Simulation summary

hcp Cd in P6_3/mmc, uniaxially strained by -0.75% along [11-20]
functional: PBEsol
remark: doubtful
mean Fermi velocity: 11.78 10⁵ m/s

cesium rubidium lithium iodide (CsRbLi2I4) in Imm2
functional: AK13
mean electronic relative permittivity: 2.572
long-wavelength refractive index (mean over directions): 1.604

V4ZrS5Se5 in P3m1
functional: r2SCAN
remark: doubtful: it includes the strain energy of another functional's geometry
formation energy: -1.04 eV per atom

cesium sodium phosphide (CsNa2P) in R-3m
functional: LDA
formation energy: -0.35 eV per atom